First-principles data

According to r2SCAN meta-GGA, Sc5HfPd6 (Immm) has a states at Fermi level with spin-orbit coupling of 0.67 per eV per atom.
According to r2SCAN meta-GGA, Mg4Pd5Bi (P4/mmm) has a field gradient Vzz (Bi) of -8.38 ×10²¹ V/m², a field gradient's asymmetry (Bi) of 0.00, a quadrupole coupling size (Bi) of 85.5 MHz and a highest NQR line (Bi) of 14.2 MHz.
At the r²SCAN+rVV10 level, C10H10Cu3N4O12 (P2_1/c) shows an energy above hull of 156 meV/atom, a cohesive energy of 4.93 eV/atom and a density of 2.67 g/cm³.
According to r2SCAN meta-GGA, Ti2Ni2Rh2GaAl (P-4m2) has an electrons per atom (filled shells, Ti 3d) of 2.8, a band centre from the Fermi level (filled shells, Ti 3d) of -2.65 eV, an electrons per atom (filled shells, Ni 3d) of 8.8, a band centre from the Fermi level (filled shells, Ni 3d) of -2.40 eV, an electrons per atom (filled shells, Rh 4d) of 8.3 and a band centre from the Fermi level (filled shells, Rh 4d) of -3.42 eV.
According to r2SCAN meta-GGA, Y3Ni6Zn5 (Immm) has a mean Bader charge (Y) of 1.66 e, a mean Bader charge (Ni) of -0.59 e and a mean Bader charge (Zn) of -0.28 e.
At the r²SCAN+rVV10 level, Ni(C2H8N2)(C2O4) (C2/m) shows an elastic constant (C44) of -1.8 GPa, an elastic constant (C55) of 26.1 GPa, an elastic constant (C66) of -1.1 GPa, an elastic constant (C15) of -9.2 GPa, an elastic constant (C25) of -7.9 GPa and an elastic constant (C35) of -34.6 GPa.
At the r2SCAN meta-GGA level, ordered Rb0.5K0.25Na0.25H (Cmcm) shows a field gradient Vzz (Rb) of 1.78 ×10²¹ V/m², a field gradient's asymmetry (Rb) of 0.33, a quadrupole coupling size (Rb) of 5.73 MHz, a highest NQR line (Rb) of 2.92 MHz, a field gradient Vzz (K) of -0.70 ×10²¹ V/m² and a field gradient's asymmetry (K) of 0.16.
At the r²SCAN+rVV10 level, Rb5NbS4Cl2 (Amm2) shows a computed band gap of 2.84 eV.
At the r2SCAN meta-GGA level, Zn6Sb (P4/mmm) shows a states at the Fermi level per eV per atom of its element (Zn 3d) of 0.008, a states at the Fermi level per eV per atom of its element (Sb 5s) of 0.021 and a states at the Fermi level per eV per atom of its element (Sb 5p) of 0.48.
According to r2SCAN meta-GGA, the Mössbauer hyperfine parameters of 193Ir in CrRh4IrGa2 (P4/mmm) has an isomer shift against Ir metal (Ir) of 0.02 mm/s.
According to r2SCAN meta-GGA, CsKPdTe2 (Imm2) has a r2SCAN gap without the coupling of 0.82 eV.
According to r2SCAN meta-GGA, SrLaCu2AmO6 (I4mm) has a net moment of 0.00 μB per atom.